free-standing (010) slab of polar orthorhombic (Pca21) Hf0.5Zr0.5O2 with 2 cation layers, polar axis c, Hf and Zr in alternate planes, bare / r2SCAN+rVV10 (remark: this method missed its lab check; it may have no barrier to the lower form; only metastable) / cation interlayer relaxation Δd_1,2 vs. bulk (counted from the surface inward, top and bottom averaged) -8.4 %